First-principles data

Zn3TeO6 (space group R-3) / hybrid DFT (HSE06) / computed minimum direct band gap 3.50 eV / bandgap calculated with spin–orbit coupling (SOC) 3.34 eV
triclinic BiNbO$_{5}$ (space group P$\bar{1}$, #2) / DFT (r2SCAN) / computed minimum direct band gap 1.43 eV
orthorhombic Ca$_{2}$Hg$_{5}$In (space group Amm2, #38) / r2SCAN+rVV10 / modulus of rigidity 11 GPa / Young's modulus 30 GPa
triclinic Br$_{5}$F$_{11}$Pt$_{4}$ (space group P1, #1) / r2SCAN+rVV10 / computed minimum direct band gap 1.39 eV / bandgap calculated with spin–orbit coupling (SOC) 1.33 eV
monoclinic K$_{2}$MgSn (space group P2$_{1}$/m, #11), no spin / DFT (r2SCAN) / mean atomic volume 37 Å^3/atom
orthorhombic Ba$_{2}$Ca$_{2}$Cl$_{4}$FH$_{7}$Sr$_{2}$ (space group Pccm, #49) / DFT (r2SCAN) / mass density 3.41 g/cm3 / ΔE vs. competing phases 38 meV atom⁻¹ / cohesive energy 3.61 eV per atom
tetragonal AsW$_{5}$ (space group P4/nmm, #129) / DFT (r2SCAN) / mean atomic volume 17 Å^3/atom
tetragonal CuP$_{5}$SiZn (space group I$\bar{4}$, #82) / DFT (r2SCAN) / magnetization M 0.0 μB/atom